β-ZnP2 in P21/c | MACE-MPA-0 (machine-learned potential) | energy of formation -0.27 eV/atom; vs expt.: ZnP2 (tetragonal, P41212): formation enthalpy -101.7 kJ/mol (298 K)